Calculated properties

W2MnRu (Fm-3m) was studied in r2SCAN (remark: doubtful), where its mean carrier speed at the Fermi energy equals 2.945 10⁵ m/s.